Simulation summary

[PBE+D3(BJ)] NbW₃Se₈ (P6̄m2): formation enthalpy = -0.6 eV atom⁻¹
[PBEsol] NbAg (Cmme): formation enthalpy = 0.1 eV atom⁻¹
[PBE] NaBTe₂ (Amm2): formation enthalpy = 0.0 eV atom⁻¹
[MACE-MPA-0 (machine-learned potential)] MgCuOS (Pmmm): formation enthalpy = -0.8 eV atom⁻¹
[PET-MAD-S 1.6 (machine-learned potential)] ZrTaNb₂N₄ (P6̄m2): formation enthalpy = -1.5 eV atom⁻¹
[PBEsol+D3(BJ)] CsRbSnI₆ (F4̄3m): formation enthalpy = -1.3 eV atom⁻¹
[PBEsol] Mg₄As₂Te (P4/mmm): formation enthalpy = -0.3 eV atom⁻¹
[r2SCAN] ordered Ge₀.₅Si₀.₅O₂ (C2) (remark: doubtful: it includes the strain energy of another functional's geometry): formation enthalpy = -2.4 eV atom⁻¹